First-principles data

Crystal & System & Method & Remark & Result \\
\hline
Fd-3m Ge with [O_Ge] = 1.4×10²¹ cm⁻³ (3.12% of lattice sites) & periodic array of neutral dopants, at the undoped r2SCAN lattice, site symmetry mm2, no spin-orbit coupling, conduction band edge taken at L & HSE06 on r2SCAN geometries & not checked against measurements; the host is distorted throughout the cell; another form is close in energy, and other methods may prefer it; its carriers are neither clearly free nor bound & CBM shift upon doping, with host-core alignment 0.101 eV; unfolded weight at the conduction band edge E$_{c}$ 74 %; CBM weight on O 1.0 % \\
Mn-doped Si (Fd-3m, 3.9×10²⁰ cm⁻³, 0.781 at.% substitutional Mn) & periodic dopants in the neutral charge state, lattice vectors of the r2SCAN-relaxed undoped host, spin-orbit effects omitted & r²SCAN & not checked against measurements & CBM shift upon doping, with host-core alignment 0.026 eV; unfolded weight at the conduction band edge E$_{c}$ 94 %; CBM weight on Mn 5.5 %; conduction band edge spin splitting (minority minus majority) -0.046 eV \\